crystal & space group & method & result \\
\hline
LiPd₂Sn (111) & Fm3̄m & r2SCAN & E_surf 1.03 J/m^2 \\
InAsTe₃ & Cmc2₁ & r2SCAN+rVV10 & volumetric mass density 6.27 g/cm^3; energy above the convex hull of competing phases 23 meV per atom; crystal binding energy relative to isolated atoms 2.84 eV/atom \\